Calculated properties

Within PBEsol on r2SCAN geometries, Ru-site Ir in amorphous Ru₃₇Ta₃₇N₂₆ (mean over sites) (remark: not checked against measurements; a learned potential made the glass; only 1 site gave a value; sites were chosen for an easy hop of the host's atom) is found to have an E_bind to an adjacent Ru vacancy (> 0 for attraction) of 0.06 eV and an activation energy offset from ruthenium self-diffusion by vacancy hopping (migration energy difference minus vacancy binding energy) of 0.09 eV.